| crystal | space group | case | method | result |
|---|---|---|---|---|
| CsHg4 | I4/mmm | - | r2SCAN+rVV10 | shear modulus μ 5 GPa; Young's modulus 15 GPa |
| NiOsIr | No. 44 | - | r2SCAN meta-GGA | bulk elastic modulus 349 GPa |
| SrLa3Al4O12 | R-3m | - | r2SCAN meta-GGA | density 6.13 g/cm³; signed distance to the hull of all other phases (positive above) 22 meV per atom; cohesion energy 6.53 eV/atom; DOS at the Fermi level 0.40 per eV per atom |
| Y2MgNiO6 | P21/c | (11-2) surface, no spin | r2SCAN meta-GGA | E_surf 1.58 J m⁻² |
| Sc2AsP | No. 194 | - | r2SCAN meta-GGA | density 4.08 g/cm³; signed distance to the hull of all other phases (positive above) 37 meV per atom; cohesion energy 5.18 eV/atom; DOS at the Fermi level 0.12 per eV per atom |
| manganese nitrate (Mn(NO3)2) | No. 205 | neutral O vacancy | r2SCAN+rVV10 | vacancy-induced change in total magnetic moment 0.00 Bohr magnetons |
| GaCrMo2O8 | No. 71 | - | r2SCAN meta-GGA | ΔH_f -2.17 eV/atom |
| BaSrHf2O6 | P4/mmm | (100) surface | r2SCAN meta-GGA | E_surf 1.24 J m⁻² |